Calculated properties

compound	symmetry	theory	remark	formation energy [eV per atom]
Y6As5S	C2/m	SCAN+rVV10	doubtful: it includes the strain energy of another functional's geometry	-1.9